Calculated properties

TaTlF6 (R-3) was studied in hybrid DFT (HSE06), where its computed minimum vertical gap between the valence and conduction bands equals 6.99 eV, its density equals 5.64 g/cm³ and its energy above the convex hull of competing phases equals 9 meV/atom.
Within r2SCAN+rVV10, SrGeP2 (I-42d) is found to have an E_form of -0.69 eV/atom.
Within r2SCAN+rVV10, HgBiO2Br (C2/c) is found to have an E_form of -0.94 eV/atom.
VCl2·2H2O (C2/m) was studied in r2SCAN+rVV10, where its E_form equals -1.33 eV/atom.
FeNiLiO4 (P2/m) was studied in DFT (r2SCAN), where its density equals 4.47 g/cm³, its energy above the convex hull of competing phases equals 66 meV/atom and its cohesion energy equals 4.65 eV/atom.
TcNdB2O8 (P-1) was studied in r2SCAN+rVV10 (remark: 4f moments left out), where its total magnetic moment per atom equals 0.00 μB/atom.
Within diffusion Monte Carlo on cohesion (with LDA's fixed nodes, against r2SCAN), strontium metasilicate (P-1) is found to have a DMC correction to the cohesive energy of -0.03 eV/atom.
Within DFT (r2SCAN), PtPdTeO6 (P312) is found to have an E_form of -0.74 eV/atom.
AuCoSe2Br4 (C2/c) was studied in r2SCAN+rVV10, where its density equals 5.87 g/cm³, its energy above the convex hull of competing phases equals 57 meV/atom and its cohesion energy equals 2.79 eV/atom.
In2CdTe2Se2 (C2) was studied in DFT (r2SCAN), where its total magnetic moment per atom equals 0.00 μB/atom.
Within r2SCAN+rVV10, NaLaO2 (I41/amd) is found to have a density of 4.96 g/cm³, an energy above the convex hull of competing phases of -63 meV/atom and a cohesion energy of 5.69 eV/atom.
Within DFT (r2SCAN), tellurium(IV) oxide (P2_1) is found to have a density of 5.56 g/cm³, an energy above the convex hull of competing phases of 18 meV/atom and a cohesion energy of 3.69 eV/atom. Measurements on TeO2 (P41212) find a cohesive energy of 3.57 eV per atom (heats of formation). Measurements on TeO2 (tetragonal 422, P41212) find a density of 5990 kg/m³, or 5.99 g/cm³.
Within DFT (r2SCAN), ZnCrWO7 (P21) is found to have a shear modulus G of 15.5 GPa and a Young's modulus of elasticity of 38 GPa.
Within r2SCAN+U, CeU2O6 (P-1) (remark: the magnetic order is undecided) is found to have a total magnetic moment per atom of 0.00 μB/atom.
MnCa2Ge2 (I4_1/amd) was studied in DFT (r2SCAN), where its mean atomic volume equals 22.7 Å³/atom.
Pt2RhCr (P4/mmm) was studied in DFT (PBE), where its total magnetic moment per atom equals 0.54 μB/atom.